{"compound": "a-InGaZnO4 (cooling rate 3 K/ps)", "system": "O atom (bonded to 1 In and 2 Ga; 2.94 Å from the defect) at an O vacancy holding one H (charge +1; as H on metal; the missing O was bonded to 3 In; nearest metals In at 2.1 Å, In at 2.1 Å, In at 2.2 Å, Zn at 2.9 Å and Ga at 3.4 Å)", "method": "r²SCAN", "remark": "not checked against measurements; a learned potential made the glass; without the cell's charged background, about 0.2 eV higher per unit of positive charge; with the core hole its sign may differ", "initial-state O 1s core-level binding energy shift relative to the O average in the defect-free film [eV]": 0.77, "O 1s BE shift (initial state only, same atom, defective minus pristine) [eV]": 0.15}